Q: What does SevenNet-l3i5 (machine-learned potential) give for Al₅PAs₃Sb (space group R3m, No. 160)?
A: The bulk modulus K is 62 GPa.